HISS predicts that the magnesium-magnesium pair (Mg$_{\mathrm{Si}}$–Mg$_{\mathrm{Si}}$) in 4H-silicon carbide (No. 186) (hk configuration on the Si sublattice, M = 2 μB (q = 0) and 3 μB (q = -1), metastable geometry in the 0 charge state) (remark: may be a broken-symmetry spin state; the spin is unsure; such values missed their lab check) has an energy released on relaxing charge state 0 from the equilibrium geometry of charge state -1 to its own of 0.40 eV, a S$_{HR}$ in charge state 0, from the geometry of charge state -1 of 5.9, a ħΩ (charge 0, 0/-1 configuration coordinate) of 60 meV, an energy released on relaxing charge state -1 from the equilibrium geometry of charge state 0 to its own of 0.42 eV, a S$_{HR}$ in charge state -1, from the geometry of charge state 0 of 5.9 and a ħΩ (charge -1, 0/-1 configuration coordinate) of 63 meV.
HISS gives the hydrogen-carbon pair (H$_{\mathrm{i}}$–C$_{\mathrm{O}}$) in alpha-alumina (No. 167) (net magnetization 0 μB (q = +1), 1 μB (q = 0)) (remark: a lower electronic state was found; such values missed their lab check) an energy released on relaxing charge state +1 from the equilibrium geometry of charge state 0 to its own of 2.08 eV and an energy released on relaxing charge state 0 from the equilibrium geometry of charge state +1 to its own of 5.32 eV.
r2SCAN predicts that the tungsten interstitial (W$_{\mathrm{i}}$) in monoclinic hafnium oxide (net magnetization 1 μB (q = +5), 0 μB (q = +4)) (remark: the spin is unsure; an unsure charge correction; such values missed their lab check) has an energy released on relaxing charge state +5 from the equilibrium geometry of charge state +4 to its own of 0.78 eV, a S$_{HR}$ in charge state +5, from the geometry of charge state +4 of 18, a ħΩ (charge +5, +5/+4 configuration coordinate) of 35 meV, an energy released on relaxing charge state +4 from the equilibrium geometry of charge state +5 to its own of 0.79 eV, a S$_{HR}$ in charge state +4, from the geometry of charge state +5 of 18 and a ħΩ (charge +4, +5/+4 configuration coordinate) of 35 meV.
DD-r²SCAN predicts that Al on Si's site next to interstitial C in diamond cubic Si (Fd-3m) (net spin 0 μB at charge +1 and 1 μB at charge 0, in a metastable form at charge +1) (remark: the same atoms are lower as another defect; one charge would lose its carrier to a band; such values missed their lab check) has an energy released on relaxing charge state +1 from the equilibrium geometry of charge state 0 to its own of 0.06 eV, a S$_{HR}$ in charge state +1, from the geometry of charge state 0 of 3.2, a ħΩ (charge +1, +1/0 configuration coordinate) of 19 meV, an energy released on relaxing charge state 0 from the equilibrium geometry of charge state +1 to its own of 0.08 eV, a S$_{HR}$ in charge state 0, from the geometry of charge state +1 of 3.6 and a ħΩ (charge 0, +1/0 configuration coordinate) of 21 meV.